DFT results

gaseous AsCl2(NiPr2)⁺ (doublet, cation of: dichloro(diisopropylamino)arsine) was studied in ωB97X-D3(BJ) (remark: the ion is at best metastable), where its As-Cl distance (center to ligand) equals 2.132 Å, its As-N distance equals 1.958 Å, its Cl-As-Cl angle equals 101 degrees and its Cl-As-N angle equals 94 degrees.

the breaking of the Si-N bond of the SiN_x model cluster Si(NHSiH$_{3}$)(NH$_{2}$)$_{2}$-NHSiH$_{3}$ by the H$_{3}$PO$_{4}$/H$_{3}$O⁺ pair in water (microsolvated by 3 additional H2O, c(preassociated etchant) = 1 mol/L, associative path) was studied in ωB97M-V/SMD//B3LYP-D4 (remark: this method missed its lab check), where its electronic energy of the reactant complex relative to the separated reactants equals -108.0 kJ/mol, its electronic energy of the first transition state relative to the separated reactants (Si-O forms) equals -109.5 kJ/mol, its electronic energy of the first intermediate relative to the separated reactants (adduct) equals -174.2 kJ/mol, its electronic energy of the second transition state relative to the separated reactants (H transfer) equals -137.6 kJ/mol, its electronic energy of the second intermediate relative to the separated reactants (adduct) equals -162.0 kJ/mol and its electronic energy of the third transition state relative to the separated reactants (H transfer) equals -139.4 kJ/mol.

Within DD-r2SCAN, a vacancy–gallium defect pair (V$_{\mathrm{Al}}$–Ga$_{\mathrm{Al}}$) in w-AlN (total spin moment of 2 μB in the +1 charge state and 3 μB in the 0 charge state) (remark: may be a broken-symmetry spin state; the carrier changes its orbital on the way; such barriers missed their lab check, and real ones can be far lower) is found to have a classical capture barrier from the configuration-coordinate curves (hole capture at charge 0) of 0.38 eV and a Marcus capture barrier (hole capture at charge 0) of 0.53 eV.

perovskite CaTiO3 with 1 La for Ca and 1 K for Ca in 8 formula units (lowest arrangement found, stress-free, space group R3, pseudocubic axes a ≤ b ≤ c) was studied in DFT (PBEsol) (remark: the same calculation in r2SCAN+rVV10 missed its lab check; the perovskite cell's tilts and polarity may come from its cation order; the cell is polar, so this may be a frozen ferroelectric's response), where its soft-mode frequency along a equals 59 cm-1, its soft-mode frequency along b equals 59 cm-1, its soft-mode frequency along c equals 59 cm-1, its soft-mode share of the ionic permittivity along a equals 0.56, its soft-mode share of the ionic permittivity along b equals 0.56 and its soft-mode share of the ionic permittivity along c equals 0.56.

The O atom (of those within 4 Å) whose 1s level changes most at an O vacancy holding one H (charge -1; with two electrons trapped on metals) in amorphous In-Zn-O with In:Zn = 2:1 was studied in LAK on r2SCAN geometries (remark: such values missed their lab check; a learned potential made the glass; most sites may ionize in a larger cell; some sites aren't minima in HSE06; some sites include a lasting rearrangement of the glass; most sites are probably less stable than at charge +1), where its size of the quadrupole coupling C_Q of ¹⁷O (mean over 22 sites) equals 3.05 MHz, its size of the quadrupole coupling C_Q of ¹⁷O (lowest of 22 sites) equals 1.17 MHz, its size of the quadrupole coupling C_Q of ¹⁷O (highest of 22 sites) equals 4.96 MHz, its scatter (1σ) of the size of the quadrupole coupling C_Q of ¹⁷O (over 22 sites) equals 1.15 MHz, its size of the quadrupole coupling C_Q of ¹⁷O (mean over the 4 sites where it's bonded to 2 In and 1 Zn) equals 3.95 MHz and its size of the quadrupole coupling C_Q of ¹⁷O (mean over the 6 sites where it's bonded to 3 In) equals 3.94 MHz.

Within ωB97X-D3(BJ), the gas-phase reaction MoO2(acac)2 + cyclo[NHSiH2NHSiH2] → MoO(cyclo[NSiH2NHSiH2])(acac)2(OH) (second reactant: a molecular model of a silazane ring of two Si; surface modeled: silicon nitride; acac: acetylacetonate) (remark: a structure keeps a stray imaginary mode) is found to have an activation entropy at 298 K and 1 bar (from separated reactants, singlet path) of -198.3 J/(mol K) and a zero-point contribution to the activation enthalpy (from separated reactants, singlet path) of -4.2 kJ/mol.

a germanium vacancy close to the Ge(001)/SiO$_{2}$ interface (7.7 Å into the Ge from interface 1, at a site bonded to 4 Ge) was studied in HSE06 hybrid DFT (remark: one site in one model), where its net spin moment (charge state -3) equals 1 μB, its shortest distance across the vacancy, Ge-Ge (charge state -3) equals 3.09 Å and its largest Hirshfeld spin of one atom, on Ge (charge state -3) equals 0.21 μB.

Interstitial magnesium in CaF$_{2}$ (Fm$\bar{3}$m) (in the most stable geometry along its diffusion pathway) was studied in HSE06 hybrid DFT (remark: a rival form or path lies close; not checked against measurements), where its lowest principal value of the elastic dipole (positive if it expands the crystal) (charge +2, Fermi level at the valence band top) equals 9.0 eV, its middle principal value of the elastic dipole (positive if it expands the crystal) (charge +2, Fermi level at the valence band top) equals 9.0 eV and its highest principal value of the elastic dipole (positive if it expands the crystal) (charge +2, Fermi level at the valence band top) equals 11.4 eV.

Within r2SCAN meta-GGA, an N vacancy with added H and F near the interface of Si3N4 on Si(001) (depth in Si = 0.1 Å, relative to interface 1) (remark: one site in one model; shallow levels aren't counted) is found to have a stable charge with the Fermi level at the VBM of Si of 1 e and a stable charge with the Fermi level at the CBM of Si of 0.00 e.

Within DFT (PBEsol), the band of the antisymmetric Zr-O stretch of OH bonded to In and Zr (mixed with the bend of OH bonded to In and Zr; one mode per cell) at the reacting site after the step O-ZrCl3* + H2O → O-ZrCl2(OH)* + HCl (earlier: ZrCl4 binds at O-H and loses Cl as HCl) on amorphous InGaZnO$_{4}$ with a surface OH density of 6.9 nm⁻² (in-plane cell area of 1.2 nm²) (remark: such values missed their lab check in r2SCAN+rVV10; one small patch, and a learned potential made the glass; other bonds also changed, which the equation doesn't show; the product may have lower forms) is found to have a harmonic wavenumber of 429 cm-1.

Within HSE06 on r2SCAN+rVV10 geometries, NaCl-type Zn$_{0.67}$Mg$_{0.33}$O with Sc on 8.33% of cation sites, compensated by 4.17% cation-site vacancies (no applied stress, one SQS realization with cell contents Zn$_{26}$Mg$_{16}$Sc$_{4}$O$_{48}$) (remark: the same calculation in r2SCAN+rVV10 missed its lab check) is found to have an energy relative to the wurtzite phase of 25.4 meV per formula unit.

Within r2SCAN+rVV10, the band of the rock of CH3 bonded to C (mixed with the twist of CH2 bonded to C and S; rock of CH2 bonded to C and S; one mode per cell) at the reacting site after the step OH* + EtSH → SEt* + H2O on hydroxylated monoclinic HfO$_{2}$($\bar{1}$11) with terminal and bridging OH densities of 2.3 and 2.3 nm⁻² respectively (in-plane cell area of 1.3 nm²) (remark: the product may have lower forms) is found to have a share of the named motion in the band of 40 %.

The reaction O-H* + WF6 → O-WF5* + HF (first ligand exchange) on α-quartz SiO2(0001) with 9.7 geminal silanols per nm² (in-plane supercell area of 1.44 nm²) was studied in rev-vdW-DF2//r2SCAN+rVV10 (remark: not checked against measurements), where its adsorption energy before reaction (negative if bound) equals -0.24 eV, its reaction energy (from the separated reactants to the separated products) equals 0.45 eV, its reaction energy (from the separated reactants to the separated products, at the best site found) equals 0.39 eV, its reaction energy (from the separated reactants to the adsorbed products, before desorption) equals 0.67 eV and its desorption energy of the gaseous product equals -0.22 eV.

An In atom (neighbours O at 2.09, 2.12, 2.18 and 2.18 Å; H at 1.81 Å; nearest metal Zn at 2.87 Å; 1.81 Å from the defect) at interstitial H (charge -1; as H on metal; nearest metals In at 1.8 Å, Zn at 1.9 Å, Ga at 2.7 Å, Zn at 2.8 Å and In at 3.6 Å) in amorphous In-Ga-Zn-O (In:Ga:Zn = 2:1:2) was studied in HSE06 on r2SCAN geometries (remark: such values missed their lab check, which had only other elements; a learned potential made the glass; usually not the lowest form at this charge; includes a lasting rearrangement of the glass), where its quadrupole coupling C_Q of ¹¹⁵In equals 294 MHz and its field-gradient asymmetry η equals 0.57.

the splitting of surface-bound SiHF into surface-bound SiF and one hydrogen adatom on the nickel/silicon-terminated (010) face of NiSi (b the shortest axis, c the longest) was studied in RPBE//rev-vdW-DF2, where its activation barrier from the adsorbed reactant equals 0.33 eV.

A free-standing 3.02 nm thick (0001) film of MoP (P$\bar{6}$m2) (19-atomic-layer slab, Mo termination on both surfaces, ordered F overlayer adsorbed on the upper one at a coverage of 5.5 atoms/nm², 300 K, current ∥ [11$\bar{2}$0]) was studied in PBEsol on rescaled r2SCAN geometries (remark: not checked against measurements), where its ballistic conductance per width (Fermi level shifted by -0.2 eV) equals 21.7 G₀/nm, its ballistic conductance per width (Fermi level shifted by -0.1 eV) equals 22.0 G₀/nm, its ballistic conductance per width (Fermi level shifted by +0.1 eV) equals 21.2 G₀/nm and its ballistic conductance per width (Fermi level shifted by +0.2 eV) equals 20.5 G₀/nm.

Within harmonic transition-state theory on rev-vdW-DF2, the elementary step Si$_{2}$H$_{6}$* → 2 SiH$_{3}$* on a CoSi(100) slab exposing both Co and Si and precovered with 3.4 CH$_{2}$CHCH$_{2}$/nm² (in-plane cell area 1.17 nm²) (remark: this method missed its lab check on clean surfaces' barriers; the layer rearranges into a higher form than its reference, and a lower one may exist; an adsorbed state may be short-lived; it may split as it lands; only an estimate, as no saddle converged) is found to have a log10 of the forward rate constant in s⁻¹ (200 °C) of 2.7, a log10 of the forward rate constant in s⁻¹ (300 °C) of 4.5 and a log10 of the forward rate constant in s⁻¹ (400 °C) of 5.7.

Within transition-state theory with Eckart tunneling on ωB97M-V//ωB97X-D3(BJ), the gas-phase exchange Ru(CH$_{2}$CHCH$_{2}$)$_{2}$(cod) + Si$_{2}$H$_{6}$ = RuH(CH$_{2}$CHCH$_{2}$)(cod) + CH$_{2}$CHCH$_{2}$SiH$_{2}$SiH$_{3}$ (cod: 1,5-cyclooctadiene) (remark: not checked against measurements) is found to have a log10 of the rate constant in cm³ molecule⁻¹ s⁻¹ (100 °C, high-pressure limit) of -29.9, a log10 of the rate constant in cm³ molecule⁻¹ s⁻¹ (200 °C, high-pressure limit) of -26.6, a log10 of the rate constant in cm³ molecule⁻¹ s⁻¹ (300 °C, high-pressure limit) of -24.5 and a log10 of the rate constant in cm³ molecule⁻¹ s⁻¹ (400 °C, high-pressure limit) of -23.0.

Within r2SCAN meta-GGA, a free-standing 0.95 nm thick (110) film of ScAl (Pm-3m) (4 atomic layers, 300 K, current along [001]) (remark: not checked against measurements) is found to have a ballistic conductance per width of 5.31 G₀/nm, a ballistic conductance per cross-sectional area of 0.432 ×10¹⁵ S/m², a ratio to the bulk's ballistic conductance per area of 1.14 and a ratio to the bulk's conductivity (at the same constant relaxation time) of 0.949.

interstitial oxygen near the interface between amorphous Al$_{2}$O$_{3}$ and the underlying amorphous SiO$_{2}$ (in amorphous Al$_{2}$O$_{3}$, 2.0 Å away from interface 1, relaxed coordination 1 × Al + 1 × O in charge state +1 and 3 × Al in charge state -2) was studied in TASK (remark: one site in one model; a metastable level in HSE06; the glass itself may hold the carrier; includes a wider rearrangement of the stack; not converged with the cell's size; its depth differs with its charge; the same calculation in HSE06 missed its lab check), where its transition level above valence band of amorphous Al2O3 (0/-1) equals 0.43 eV and its transition level above valence band of amorphous Al2O3 (-1/-2) equals 0.73 eV.

Within HSE06 on r2SCAN geometries, an O atom (bonded to 2 In and 1 Ga; 3.08 Å from the defect) at an O vacancy (charge +2; the missing O was bonded to 2 In and 1 Ga; nearest metals In at 2.0 Å, In at 2.1 Å, Ga at 2.4 Å, In at 2.9 Å and Ga at 3.4 Å) in amorphous In-Ga oxide (In:Ga = 2:1) (remark: such values missed their lab check; a learned potential made the glass; includes a lasting rearrangement of the glass) is found to have a quadrupole coupling C_Q of ¹⁷O of 6.19 MHz.

the reaction CCCHCHCO* → CHCHCC* + CO* on Ir(100) was studied in RPBE//rev-vdW-DF2, where its activation barrier from the adsorbed reactant equals 0.35 eV.

Within TASK, a Ga vacancy near the interface of SiO2 on the polar faces of GaN (0.6 Å into the GaN from interface 1, the Ga face, (0001), of GaN against SiO2, at a site bonded to 3 N + 1 O) (remark: one site in one model; includes a wider rearrangement of the stack; the same calculation in HSE06 missed its lab check) is found to have a transition level above valence band of GaN (+1/-2) of 2.20 eV.

An O atom (bonded to 2 In and 1 Zn at 1.98 to 2.12 Å) in amorphous In-Ga-Zn-O (In:Ga:Zn = 3:2:1) (quenched sample no. 5, free of defects) was studied in r2SCAN meta-GGA (remark: such values missed their lab check; a learned potential made the glass), where its quadrupole coupling C_Q of ¹⁷O equals -3.80 MHz and its field-gradient asymmetry η equals 0.74.

Within rev-vdW-DF2 on r2SCAN+rVV10 geometries, the reaction Ca-O + HF → Ca-F + H-O of one molecule with one Ca-O bond in CaMgSi$_{2}$O$_{6}$ in non-crystalline form (one representative site: d(Ca–O) = 2.26 Å, attacked Ca neighbors 6 O, leaving O neighbors 1 Si + 3 Ca, ∠Ca–O–X = 90°, 117°, 127° from this bond) (remark: the same calculation in r2SCAN+rVV10 missed its lab check on reaction energies; a learned potential made the glass; other bonds change too; the search is unsure in glasses with a metal; the molecule falls apart with no barrier; the attacked bond doesn't fully break; includes a lasting rearrangement of the glass) is found to have a reaction energy (from the free gas and the empty glass, negative if favourable) of -0.01 eV.

gaseous Cu(nacnac)(NCMe) (name: (acetonitrile)(N,N'-dimethyl-2,4-pentanediiminato)copper) was studied in ωB97X-D3(BJ), where its Hirshfeld charge on the Cu atom equals 0.44 e, its Hirshfeld charge on the N,N'-dimethyl-2,4-pentanediiminato ligand equals -0.34 e and its Hirshfeld charge on the acetonitrile ligand equals -0.10 e.

Within r2SCAN meta-GGA, Nb (Im-3m) (in shear on (112) along [11-1], other stresses relaxed) (remark: the structure may change to another form before the highest stress) is found to have a true shear stress (at 8.8% shear strain) of 2.34 GPa, a true shear stress (at 10.5% shear strain) of 3.10 GPa, a true shear stress (at 14% shear strain) of 4.96 GPa, a true shear stress (at 17.5% shear strain) of 6.74 GPa, a true shear stress (at 21% shear strain) of 8.40 GPa and a true shear stress (at 24.5% shear strain) of 9.93 GPa.

Within r2SCAN meta-GGA, InAs:N (F-43m, [N] = 1.1×10²¹ cm⁻³, 6.25% of the As sublattice) (neutral dopants periodically arranged on sites of -43m symmetry, undoped lattice constants from r2SCAN+rVV10) (remark: not checked against measurements) is found to have a mean nearest-neighbor distance of N of 2.260 Å, a displacement of N from the lattice site of 0.00 Å and a mean nearest-neighbor distance of the replaced atom in the undoped host of 2.634 Å.

arsenic occupying an indium lattice site near the interface of HfO$_{2}$ on In-terminated InAs(001) (0.1 Å into the amorphous HfO2 from interface 2, the lower cation-terminated (001) face of InAs against HfO2, at a site bonded to 2 As + 3 O) was studied in HISS (remark: one site in one model; shallow levels aren't counted; includes a wider rearrangement of the stack), where its stable charge across the gap of InAs equals 0.00 e.

Within ωB97M-V with measured sublimation enthalpies, the reaction Mo(acac)3(g) + SiH4(g) → Mo(s) + SiH3OC(CH3)(CHC(CH3)(O))(g) + 8/5 CH2CCHCCH(g) + 2 CO2(g) + 43/10 H2(g) (acac: acetylacetonate) (remark: this method missed its lab check) is found to have a reaction enthalpy at 298 K of 7.40 eV.

N_O near the a-HfO$_{2}$/a-InGaZn$_{4}$O$_{7}$ interface (distance to interface 2 = 4.0 Å, in a-InGaZn$_{4}$O$_{7}$, nearest neighbors 1 × Ga, 2 × Zn) was studied in HSE06 hybrid DFT (remark: one site in one model; a metastable level; the glass itself may hold the carrier; not converged with the cell's size; this method missed its lab check), where its transition level above valence band of amorphous InGaZn4O7 (+3/+2) equals 0.96 eV, its transition level below conduction band of amorphous InGaZn4O7 (+3/+2) equals 1.51 eV, its transition level above valence band of amorphous HfO2 (+3/+2) equals 0.99 eV, its transition level below conduction band of amorphous HfO2 (+3/+2) equals 4.56 eV, its transition level above valence band of amorphous InGaZn4O7 (+2/+1) equals 2.19 eV and its transition level below conduction band of amorphous InGaZn4O7 (+2/+1) equals 0.28 eV.

An ordered monolayer of the carboxylic acid C12H22O2 (R-COOH → RCOO* + ½ H2, R = undec-10-enyl) on (110) face of bare tungsten (packing density 4.04 molecules/nm², 2 per supercell) was studied in rev-vdW-DF2 (remark: a carboxylate has bent over, and binds through its carbon too), where its number of gauche bonds in the tails equals 0 per cell, its mean number of bonds to the surface equals 4 per molecule, its mean bond length from the molecule's O to the surface's W equals 2.15 Å and its mean bond length from the molecule's C to the surface's W equals 2.45 Å.